First-principles data

monoclinic VC$_{10}$O$_{6}$N$_{3}$H$_{8}$ (space group C2) by r²SCAN+rVV10 => electric field gradient V$_{zz}$ at V 5.41 ×10²¹ V/m², vanadium electric field gradient (EFG) asymmetry parameter 0.11, absolute value of the nuclear quadrupole coupling constant of vanadium 6.80 MHz, highest ν$_{NQR}$(V) 1.46 MHz